{"compound": "wurtzite GaN", "space_group": "P63mc", "system": "Rh on Ga's site, charge +1, spin 1/2, about C1 symmetry, nucleus: Ga with 4 N at 1.93 to 1.99 Å, 3.24 Å from the atom with the most spin", "method": "hybrid DFT (HSE06)", "remark": "the isotropic part lacks core polarization", "smallest-magnitude principal value of the ⁶⁹Ga hyperfine tensor [MHz]": 26.0, "middle principal value of A(⁶⁹Ga) by magnitude [MHz]": 27.0, "gallium-69 hyperfine parameter along the principal axis of strongest coupling [MHz]": 32.3}